Computed values

1. hexagonal chromium disilicide, at 15 GPa: HSE06 hybrid DFT calculated minimum vertical band gap 1.544 eV; vs experiment: CrSi2 (P6222) at ambient pressure: smallest direct gap = 0.67 eV (optical absorption)
2. tetragonal Ba1 Ga1 Sc1 (P4/nmm): SevenNet-l3i5 (machine-learned potential) (remark: doubtful: it relaxed to a cell whose proportions differ from the given one's by over 8%; without LO-TO splitting) maximum zone-center phonon frequency (no LO-TO splitting) 223 cm^-1
3. tetragonal Br4 I2 K2 Te1 (I4/m), -3% biaxial strain in the (001) plane: r2SCAN meta-GGA average volume per atom 36 Å^3/atom
4. monoclinic Ag1 Mo1 Ta1 W1 (Pm): PET-OMat-S (machine-learned potential) lowest ω_opt(Γ) (< 0 if imaginary) 69.85 cm^-1